* EuF3 in Pnma: optB88-vdW spin moment of Eu 5.94 μB
* In2Eu3P4 in Pnnm: revPBE spin moment of Eu 6.77 μB
* W2BiEuO9 in Pnma: HSE06 spin moment of Eu 5.89 μB
* Eu in Im-3m: rev-vdW-DF2 spin moment of Eu 7.03 μB; vs measured: Eu (phase not stated): ordered moment 5.9 μB (for Eu, 4.2 K, neutron diffraction)
* rock-salt EuO: HSEsol spin moment of Eu 6.75 μB; vs measured: ordered moment 6.9 μB (rock salt, for Eu)
* EuTiO3 in Pm-3m: PBE spin moment of Eu 6.63 μB
* EuLiPSe4 in Ama2: BEEF-vdW spin moment of Eu 6.86 μB
* filled skutterudite Ru4EuSb12: revPBE spin moment of Eu 6.82 μB